| formula | symmetry | case | theory | remark | result |
|---|---|---|---|---|---|
| B4 Co2 Mo1 | Immm, no. 71 | -1.5% biaxial strain in the (010) plane | vdW-DF-cx | - | density of states within about 0.2 eV of the Fermi energy 0.263 states/eV per atom; strain energy per atom 7.492 meV/atom; mean in-plane stress (negative in compression) -10.18 GPa |
| Hf1 N1 | P63/mmc, no. 194 | - | LAK | - | density of states within about 0.2 eV of the Fermi energy 0.335 states/eV per atom; mean Fermi velocity ⟨vF⟩ 5.389 10⁵ m/s |
| As5 Ga3 Sb2 | Cm, no. 8 | - | PBE | doubtful: the cells may differ in a second way, such as a distortion that only some of them made, so their differences needn't come from the stated change | density of states within about 0.2 eV of the Fermi energy 0.250 states/eV per atom |
| Pt1 Se4 V1 | P-3m1, no. 164 | - | rev-vdW-DF2 | - | density of states within about 0.2 eV of the Fermi energy 0.451 states/eV per atom; spin polarisation in the vicinity of the Fermi level 75.70 %; largest on-site spin moment 1.378 μ_B |
| C15 CaPd2 | - | - | LDA | - | density of states within about 0.2 eV of the Fermi energy 0.569 states/eV per atom |
| Co1 Mo1 Nb1 Ru1 | Pmmm, no. 47 | - | TPSS | - | density of states within about 0.2 eV of the Fermi energy 1.041 states/eV per atom; mean Fermi velocity ⟨vF⟩ 4.580 10⁵ m/s |
| ordered Sn0.25Si0.75 | Pmma, no. 51 | - | r²SCAN+rVV10 | doubtful: the k-mesh, or the interpolation on it, may be too coarse | density of states within about 0.2 eV of the Fermi energy 0.122 states/eV per atom |
| Si4 Ta1 Ti1 | Amm2, no. 38 | - | MS2 | - | density of states within about 0.2 eV of the Fermi energy 0.415 states/eV per atom |
| S5 Ta1 V1 | I4mm, no. 107 | at 2 GPa | optB88-vdW | - | density of states within about 0.2 eV of the Fermi energy 0.585 states/eV per atom |
| Ag4 Li2 Se3 | P-3m1, no. 164 | - | PBE+D3(BJ) | doubtful | density of states within about 0.2 eV of the Fermi energy 0.139 states/eV per atom |
| D022 NbAl3 | - | +1.5% shear strain between [110] and [001] | PBEsol | - | density of states within about 0.2 eV of the Fermi energy 0.133 states/eV per atom; strain energy per atom 1.201 meV/atom; shear stress 1.641 GPa |
| C3 Ge2 Sn5 | R3m, no. 160 | - | PBE | - | density of states within about 0.2 eV of the Fermi energy 0.215 states/eV per atom |